Simulation summary

ErCoIn5 [P4/mmm], Mn substituting for Co, 1 in 4 by PBEsol → DOS spin polarization near EF -65.48 %, net magnetic moment of the simulation cell (spin only) 11.93 Bohr magnetons, maximum local spin moment 2.704 Bohr magnetons
YSc2Ir3 [P4/mmm, no. 123] by PBEsol → enthalpy of formation -0.90 eV atom⁻¹
Sr4SSe3 [Cmmm] by PBEsol → average volume per atom 29.0 Å³ per atom
Sc3RhGaAl2SnGe [Pm, no. 6] by AM05 → theoretical bandgap 0.00 eV
CoNi2, (0001) thin film, approximately 12 Å thick, {111} in cubic notation, with copper replacing the outermost nickel by BLYP → mean density of states in a window of roughly ±0.2 eV centred on EF 1.069 states/eV per atom, DOS spin polarization near EF -68.77 %, maximum local spin moment 1.624 Bohr magnetons
K4PtP2 [R-3m, no. 166], barium substitutional on potassium (6-fold site), substitution level 1/16 by HSE06 (remark: doubtful: a missing or small moment may come from starting with too little spin, or none) → mean density of states in a window of roughly ±0.4 eV centred on EF 0.574 states/eV per atom
InGa3N2As2 [R3m, no. 160], (11-20) face, 9.1 Å thick layer by HSE12s+SOC → CBM depth below vacuum 4.38 eV
In2ZrF6 [C2/m], (010) surface, 11.6 Å film by r²SCAN → IP 6.32 eV
Hf2V2S4TeSe3, sheet by rVV10 → magnetic moment 0.19 Bohr magnetons per atom
Ga2V2O7 [C2/m, no. 12], (110) face, 4.9 Å thick layer by r2SCAN+rVV10 → IP 4.96 eV
Ti2VMo5N4 [Pmm2, no. 25] by r²SCAN → mean density of states in a window of roughly ±0.4 eV centred on EF 0.525 states/eV per atom
InSiTe3 [P-31m], B substituting for Si, 1 in 6 by rVV10 (remark: doubtful) → substitution energy 0.87 eV
Mo2CoNiSi2 [R3m, no. 160], (11-20) face, 5.8 Å thick layer by HSE12s → theoretical bandgap 0.00 eV
MnCu2Ga [Fm-3m, no. 225], (110) face, 6.2 Å thick layer by PBEsol+DMFT → maximum PM-phase persistent d-shell moment 3.716 Bohr magnetons, largest instantaneous d-shell magnetic moment 3.814 Bohr magnetons
Ti2Te3 [R-3, no. 148], iodine substitutional on tellurium, substitution level 1/18 by LDA → mean density of states in a window of roughly ±0.4 eV centred on EF 0.861 states/eV per atom
Ge3SiC [Cm, no. 8], phosphorus substitutional on carbon (next to 3 Ge and 1 Si), substitution level 1/6 by TM → mean density of states in a window of roughly ±0.4 eV centred on EF 0.123 states/eV per atom